[HSE06+D3] CuAlSi2P4 [#121]: magnetic moment = 0.00 Bohr magnetons per atom
[r²SCAN] Be3CoS4 [#121]: magnetic moment = 0.00 Bohr magnetons per atom
[r2SCAN+rVV10] La3Pd7Au2 [P4/mmm]: magnetic moment = 0.00 Bohr magnetons per atom
[r²SCAN] La7Mg2N8 [R-3m]: magnetic moment = 0.00 Bohr magnetons per atom
[r2SCAN+rVV10] MgZr2N3 [#164]: magnetic moment = 0.00 Bohr magnetons per atom
[r²SCAN] RbSnBi [#122]: magnetic moment = 0.00 Bohr magnetons per atom
[r²SCAN] vanadium monosulfide [#59]: magnetic moment = 0.00 Bohr magnetons per atom
[GGA-PBEsol] Sc5Si9 [#38]: magnetic moment = 0.00 Bohr magnetons per atom
[HSE06] La2Bi2Ti3O12 [I4/mmm]: magnetic moment = 0.00 Bohr magnetons per atom
[r²SCAN] SrCa2Pt2Zn2P4 [P-3m1]: magnetic moment = 0.00 Bohr magnetons per atom
[r2SCAN+rVV10] Al2RhTa3O6F12 [#147]: magnetic moment = 0.00 Bohr magnetons per atom
[r²SCAN] Mg2GaSbN4 [#82]: magnetic moment = 0.00 Bohr magnetons per atom
[r2SCAN+rVV10] CsTl2LaSeS2 [#11]: magnetic moment = 0.00 Bohr magnetons per atom
[r²SCAN] ZnBeO2 [#33]: magnetic moment = 0.00 Bohr magnetons per atom
[r²SCAN] CaSn2O5 [#63]: magnetic moment = 0.00 Bohr magnetons per atom
[r²SCAN] K6Na2BaPdSc4O12 [#2]: magnetic moment = 0.00 Bohr magnetons per atom
[GGA-PBEsol] Ni2TiTe2 [P-3m1]: magnetic moment = 0.00 Bohr magnetons per atom
[r²SCAN] Li4RhN2 [#194]: magnetic moment = 0.00 Bohr magnetons per atom
[r2SCAN+rVV10] Bi2Hg4TaO2F8 [#7]: magnetic moment = 0.00 Bohr magnetons per atom
[r2SCAN+rVV10] CaSn2O4 [Imma]: magnetic moment = 0.00 Bohr magnetons per atom
[r2SCAN+rVV10] Sr3YO4 [I-43m]: magnetic moment = 0.00 Bohr magnetons per atom
[r²SCAN] ScInGa2S6 [P31]: magnetic moment = 0.00 Bohr magnetons per atom
[r²SCAN] InAlF4 [#9]: magnetic moment = 0.00 Bohr magnetons per atom
[r²SCAN] Cs3KSnO4 [#14]: magnetic moment = 0.00 Bohr magnetons per atom
[r2SCAN+rVV10] CdZn3(CN2)4 [#121]: magnetic moment = 0.00 Bohr magnetons per atom
[r²SCAN] GeMoN4 [#160]: magnetic moment = 0.00 Bohr magnetons per atom
[HSE06] K3TmO3 [C2/m] (remark: 4f moments left out): magnetic moment = 0.00 Bohr magnetons per atom
[r²SCAN] Sc7SiS5 [#63]: magnetic moment = 0.00 Bohr magnetons per atom
[r²SCAN] ThSi3O8 [#12]: magnetic moment = 0.00 Bohr magnetons per atom
[r2SCAN+U] CsCuO2 [#141]: magnetic moment = 0.00 Bohr magnetons per atom
[r2SCAN+rVV10] Cd3Se4 [#113]: magnetic moment = 0.00 Bohr magnetons per atom
[r²SCAN] Tl4PbBi3 [#156]: magnetic moment = 0.00 Bohr magnetons per atom